Simulation summary

Crystal  Functional  Nearest-neighbour distance to Cu at the saddle point for the most facile hop [Å]  Elevation above the unadsorbed surface's outermost atom at the activated state of the easiest hop [Å]  Bader charge at the transition state of the lowest-barrier hop [e]  Hirshfeld spin moment (absolute value) of the diffusing adatom at the top of the lowest hopping barrier [μ_B]
single Au atom adsorbed on the Cu(100) surface at a biaxial tensile strain of 3%  r2SCAN+rVV10  2.43  1.96  -0.37  0.00